With r²SCAN, we obtain for Al at infinite dilution in AlB2-type magnesium diboride (P6/mmm) a heat of solution of Al on Mg's site of -0.08 eV, a heat of solution of Al on Mg's site at saturation of 0.14 eV, a change of volume by one atom of Al on Mg's site of -3.7 Å³ and a binding energy of Al on Mg's site with a vacancy of -0.05 eV.